* SrEuCu<sub>2</sub>Se<sub>2</sub>F<sub>2</sub> (P4mm): HSE06 calculated energy band gap 2.16 eV